First-principles data

## clean (010) face of orthorhombic NiSi (Pnma, shortest axis b), surface Ni atom (bonded to 4 Si, and to Se of the adsorbate; 0.2 Å above the adsorbate-free surface's top heavy atom) beside intact adsorbed H2Se, surface concentration Γ = 0.89 nm⁻²
PBEsol ΔSCF on r²SCAN+rVV10 geometries results
remark: its lab check passed, but had no case like this; the thin slab distorts; the surface is metastable, as it has a lower form; at best metastable, as a reacted form is lower
core-level Ni 2p3/2 binding-energy shift (relative to the substrate's own line): -0.66 eV